DFT results

DFT (r2SCAN) predicts that the H-K pair (Hᵢ–K(Sn)) in alpha-SnO (P4/nmm, #129) (charge 0, C1 but nearly Cs symmetry, atom: the defect's H, with 1 O as neighbours) (remark: the structure may be metastable in r2SCAN) has a single-atom (Einstein) wavenumber (stiffest axis, with all other atoms held) of 3283 cm-1, a single-atom (Einstein) wavenumber (middle axis, with all other atoms held) of 1025 cm-1 and a single-atom (Einstein) wavenumber (softest axis, with all other atoms held) of 768 cm-1.
HSE06 at r2SCAN's lattice predicts that the Zr-O pair (Zr(Al)–O(N)) in AlN (charge -1, Cs symmetry, atom: the defect's O, with 3 Al and 1 Zr as neighbours) has a single-atom (Einstein) wavenumber (stiffest axis, with all other atoms held) of 710 cm-1.
PBEsol at r2SCAN's lattice gives Mg on C's site next to N on C's site in C (Fd-3m) (charge -1, C3v symmetry, atom: the defect's N, with 3 C and 1 Mg as neighbours) a single-atom (Einstein) wavenumber (stiffest axis, with all other atoms held) of 922 cm-1.
DFT (r2SCAN) gives the vacancy-N pair (v(Y)–N(O)) in C-type Y₂O₃ (charge 0, C1 symmetry, atom: the defect's N, with 1 O and 2 Y as neighbours) a single-atom (Einstein) wavenumber (stiffest axis, with all other atoms held) of 1064 cm-1, a single-atom (Einstein) wavenumber (middle axis, with all other atoms held) of 209 cm-1 and a single-atom (Einstein) wavenumber (softest axis, with all other atoms held) of 176 cm-1.
DFT (r2SCAN) predicts that the H-vacancy pair (Hᵢ–v(Ge)) in quartz-type GeO₂ (charge 0, C1 symmetry, atom: the defect's O, with 1 O and 1 Ge as neighbours) has a single-atom (Einstein) wavenumber (stiffest axis, with all other atoms held) of 686 cm-1, a single-atom (Einstein) wavenumber (middle axis, with all other atoms held) of 542 cm-1 and a single-atom (Einstein) wavenumber (softest axis, with all other atoms held) of 177 cm-1.
DFT (r2SCAN) gives the H-vacancy pair (Hᵢ–v(B)) in c-BN (charge -2, C3v symmetry, atom: the defect's H, with 1 N as neighbours) a single-atom (Einstein) wavenumber (stiffest axis, with all other atoms held) of 2778 cm-1, a single-atom (Einstein) wavenumber (middle axis, with all other atoms held) of 1174 cm-1 and a single-atom (Einstein) wavenumber (softest axis, with all other atoms held) of 1152 cm-1.
DFT (r2SCAN) gives the N-As pair (Nᵢ–As(Si)) in 4H-SiC (4H polytype, charge +1, C1 symmetry, atom: the defect's N, with 1 C and 2 Si as neighbours) a single-atom (Einstein) wavenumber (stiffest axis, with all other atoms held) of 1035 cm-1, a single-atom (Einstein) wavenumber (middle axis, with all other atoms held) of 904 cm-1 and a single-atom (Einstein) wavenumber (softest axis, with all other atoms held) of 352 cm-1.
RPBE at r2SCAN's lattice predicts that Al-site Li (Li(Al)) in alpha-Al₂O₃ (charge -2, C3 symmetry, atom: the defect's Li, with 6 O as neighbours) has a single-atom (Einstein) wavenumber (stiffest axis, with all other atoms held) of 523 cm-1.
HSE06 at r2SCAN's lattice predicts that the F-B pair (F(O)–B(Be)) in bromellite (BeO) (charge -1, C1 symmetry, atom: the defect's B, with 2 O and 2 Be as neighbours) has a single-atom (Einstein) wavenumber (stiffest axis, with all other atoms held) of 884 cm-1.
DFT (r2SCAN) gives B on Mg's site next to N on O's site in MgO (Fm-3m) (charge -2, C4v symmetry, atom: the defect's N, with 1 B and 5 Mg as neighbours) a single-atom (Einstein) wavenumber (stiffest axis, with all other atoms held) of 1055 cm-1, a single-atom (Einstein) wavenumber (middle axis, with all other atoms held) of 440 cm-1 and a single-atom (Einstein) wavenumber (softest axis, with all other atoms held) of 440 cm-1.
RPBE at r2SCAN's lattice predicts that O-site S (S(O)) in ordered Hf₀.₅Zr₀.₅O₂ (Pc, #7) (polar orthorhombic phase, Hf and Zr in alternate (001) planes, charge 0, at a 3-fold site of O, C1 symmetry, atom: the defect's S, with 2 Hf, 2 Zr and 5 O as neighbours) has a single-atom (Einstein) wavenumber (stiffest axis, with all other atoms held) of 500 cm-1.
DFT (r2SCAN) gives the H-vacancy pair (Hᵢ–v(Sc)) in cubic Sc₂O₃ (Ia-3, #206) (charge 0, C1 symmetry, atom: the defect's O, with 1 O and 3 Sc as neighbours) a single-atom (Einstein) wavenumber (stiffest axis, with all other atoms held) of 614 cm-1, a single-atom (Einstein) wavenumber (middle axis, with all other atoms held) of 446 cm-1 and a single-atom (Einstein) wavenumber (softest axis, with all other atoms held) of 288 cm-1.
HSE06 at r2SCAN's lattice predicts that the Sb-S pair (Sb(Si)–S(Si)) in Si (charge +1, C3v symmetry, atom: the defect's S, with 3 Si as neighbours) has a single-atom (Einstein) wavenumber (stiffest axis, with all other atoms held, 64-site cell, one k-point) of 319 cm-1.
DFT (r2SCAN) gives the O-F pair (O(S)–F(S)) in 2H-MoS₂ (P6₃/mmc, #194) (2H polytype, at the measured lattice, charge -1, Cs symmetry, atom: the defect's O, with 3 Mo as neighbours) a single-atom (Einstein) wavenumber (stiffest axis, with all other atoms held) of 486 cm-1, a single-atom (Einstein) wavenumber (middle axis, with all other atoms held) of 480 cm-1 and a single-atom (Einstein) wavenumber (softest axis, with all other atoms held) of 473 cm-1.
DFT (r2SCAN) gives C on O's site in HfO2 (Pca21) (charge +3, at a 4-fold site of O, C1 symmetry, atom: the defect's C, with 2 O and 3 Hf as neighbours) a single-atom (Einstein) wavenumber (stiffest axis, with all other atoms held) of 866 cm-1, a single-atom (Einstein) wavenumber (middle axis, with all other atoms held) of 815 cm-1 and a single-atom (Einstein) wavenumber (softest axis, with all other atoms held) of 502 cm-1.
PBEsol at r2SCAN's lattice gives the S-Al pair (S(O)–Al(Si)) in alpha-quartz SiO₂ (P3₂21, #154) (charge +1, C1 symmetry, atom: the defect's Al, with 4 O as neighbours) (remark: the structure may be metastable in r2SCAN) a single-atom (Einstein) wavenumber (stiffest axis, with all other atoms held) of 632 cm-1.
DFT (r2SCAN) gives the P-B pair (P(Ge)–B(Ge)) in Ge (at the measured lattice, charge 0, C3v symmetry, atom: the defect's B, with 1 P and 3 Ge as neighbours) a single-atom (Einstein) wavenumber (stiffest axis, with all other atoms held) of 504 cm-1, a single-atom (Einstein) wavenumber (middle axis, with all other atoms held) of 503 cm-1 and a single-atom (Einstein) wavenumber (softest axis, with all other atoms held) of 475 cm-1.
DFT (r2SCAN) predicts that the Zn-S pair (Zn(Ga)–S(O)) in β-Ga₂O₃ (C2/m, #12) (charge +3, at a 6-fold site of Ga and a 4-fold site of O, C1 but nearly Cs symmetry, atom: the defect's S, with 2 O, 1 Zn and 1 Ga as neighbours) has a single-atom (Einstein) wavenumber (stiffest axis, with all other atoms held) of 571 cm-1, a single-atom (Einstein) wavenumber (middle axis, with all other atoms held) of 543 cm-1 and a single-atom (Einstein) wavenumber (softest axis, with all other atoms held) of 396 cm-1.
DFT (r2SCAN) gives the P-N pair (P(Se)–N(Se)) in 2H-WSe₂ (2H polytype, at the measured lattice, charge 0, C1 symmetry, atom: the defect's N, with 3 W as neighbours) a single-atom (Einstein) wavenumber (stiffest axis, with all other atoms held) of 599 cm-1, a single-atom (Einstein) wavenumber (middle axis, with all other atoms held) of 582 cm-1 and a single-atom (Einstein) wavenumber (softest axis, with all other atoms held) of 557 cm-1.
DFT (r2SCAN) gives P-site Si (Si(P)) in InP (charge -1, Td symmetry, atom: the defect's Si, with 4 In as neighbours) a single-atom (Einstein) wavenumber (stiffest axis, with all other atoms held) of 336 cm-1, a single-atom (Einstein) wavenumber (middle axis, with all other atoms held) of 335 cm-1 and a single-atom (Einstein) wavenumber (softest axis, with all other atoms held) of 335 cm-1.
DFT (r2SCAN) predicts that the N-Cu pair (N(O)–Cu(Zn)) in ZnO (charge -1, C3v symmetry, atom: the defect's N, with 1 Cu and 3 Zn as neighbours) has a single-atom (Einstein) wavenumber (stiffest axis, with all other atoms held) of 577 cm-1, a single-atom (Einstein) wavenumber (middle axis, with all other atoms held) of 575 cm-1 and a single-atom (Einstein) wavenumber (softest axis, with all other atoms held) of 571 cm-1.
DFT (r2SCAN) gives Li on Zn's site in InGaZnO4 (P2/m) (Ga and Zn ordered in rows, charge -1, Cs symmetry, atom: the defect's Li, with 4 O as neighbours) a single-atom (Einstein) wavenumber (stiffest axis, with all other atoms held) of 441 cm-1, a single-atom (Einstein) wavenumber (middle axis, with all other atoms held) of 428 cm-1 and a single-atom (Einstein) wavenumber (softest axis, with all other atoms held) of 390 cm-1.